Formula  Symmetry  Functional  Remark  Result
Ta2Te3  C2/m  r2SCAN+D3  -  area-averaged γ of the equilibrium crystal shape (ECS) 0.48 J/m2; relative area of the most exposed facet family in the Wulff construction 60 %; flatness of the equilibrium crystal shape 3.28; Wulff shape elongation 1.17; degree of sphericity of the equilibrium crystal habit 0.72; nanoparticle formation energy (size 5 nm) -0.284 eV per atom
Ba2Pt3  R-3m, No. 166  DFT (r2SCAN)  -  area-averaged γ of the equilibrium crystal shape (ECS) 0.396 J/m2; relative area of the most exposed facet family in the Wulff construction 51 %; flatness of the equilibrium crystal shape 2.12; Wulff shape elongation 1; nanoparticle formation energy (size 5 nm) -0.674 eV per atom
Zr6ZnN  R-3, No. 148  DFT (r2SCAN)  -  area-averaged γ of the equilibrium crystal shape (ECS) 1.638 J/m2; relative area of the most exposed facet family in the Wulff construction 43 %; flatness of the equilibrium crystal shape 1.06; Wulff shape elongation 1; degree of sphericity of the equilibrium crystal habit 0.95; nanoparticle formation energy (size 5 nm) -0.233 eV per atom
Sc2BiSe  P6_3/mmc, No. 194  DFT (r2SCAN)  -  area-averaged γ of the equilibrium crystal shape (ECS) 0.78 J/m2; relative area of the most exposed facet family in the Wulff construction 41 %; flatness of the equilibrium crystal shape 1; Wulff shape elongation 1.2; degree of sphericity of the equilibrium crystal habit 0.94; nanoparticle formation energy (size 5 nm) -1.167 eV per atom
Co2CuSnGe  P-6m2, No. 187  r2SCAN+rVV10  with most of the surface rearranged  area-averaged γ of the equilibrium crystal shape (ECS) 1.28 J/m2; flatness of the equilibrium crystal shape 1; Wulff shape elongation 1.01; degree of sphericity of the equilibrium crystal habit 0.95; nanoparticle formation energy (size 5 nm) 0.253 eV per atom
Ba3CaGe2  P21/m  r2SCAN+rVV10  -  area-averaged γ of the equilibrium crystal shape (ECS) 0.64 J/m2; relative area of the most exposed facet family in the Wulff construction 23 %; flatness of the equilibrium crystal shape 1.207; Wulff shape elongation 1.01; degree of sphericity of the equilibrium crystal habit 0.94; nanoparticle formation energy (size 5 nm) -0.517 eV per atom
C16 Zr2Fe  -  DFT (PBEsol)  with most of the surface rearranged  area-averaged γ of the equilibrium crystal shape (ECS) 1.97 J/m2; relative area of the most exposed facet family in the Wulff construction 45.7 %; flatness of the equilibrium crystal shape 1; Wulff shape elongation 1.13; degree of sphericity of the equilibrium crystal habit 0.97; nanoparticle formation energy (size 5 nm) 0.108 eV per atom
Zn2Ga2O5  P63/mmc  DFT (r2SCAN)  -  area-averaged γ of the equilibrium crystal shape (ECS) 1.14 J/m2; relative area of the most exposed facet family in the Wulff construction 47 %; flatness of the equilibrium crystal shape 1; Wulff shape elongation 1.74; degree of sphericity of the equilibrium crystal habit 0.865; nanoparticle formation energy (size 5 nm) -1.733 eV per atom
Sc3SbSe2  P-3m1, No. 164  r2SCAN+rVV10  -  area-averaged γ of the equilibrium crystal shape (ECS) 0.657 J/m2; relative area of the most exposed facet family in the Wulff construction 100 %; flatness of the equilibrium crystal shape 1; Wulff shape elongation 1; degree of sphericity of the equilibrium crystal habit 0.81; nanoparticle formation energy (size 5 nm) -1.460 eV per atom
Co2Si  Pnma  DFT (PBEsol)  -  area-averaged γ of the equilibrium crystal shape (ECS) 2.606 J/m2; relative area of the most exposed facet family in the Wulff construction 29 %; flatness of the equilibrium crystal shape 1; Wulff shape elongation 1.03; degree of sphericity of the equilibrium crystal habit 0.94; nanoparticle formation energy (size 5 nm) -0.324 eV per atom
SrPd  Cmcm, No. 63  DFT (PBEsol)  -  area-averaged γ of the equilibrium crystal shape (ECS) 0.62 J/m2; relative area of the most exposed facet family in the Wulff construction 49 %; flatness of the equilibrium crystal shape 1.49; Wulff shape elongation 1.02; degree of sphericity of the equilibrium crystal habit 0.87; nanoparticle formation energy (size 5 nm) -0.406 eV per atom
AgHg2AlTe4  I-42m, No. 121  DFT (r2SCAN)  -  area-averaged γ of the equilibrium crystal shape (ECS) 0.19 J/m2; relative area of the most exposed facet family in the Wulff construction 49 %; flatness of the equilibrium crystal shape 1.56; Wulff shape elongation 1; degree of sphericity of the equilibrium crystal habit 0.88; nanoparticle formation energy (size 5 nm) -0.264 eV per atom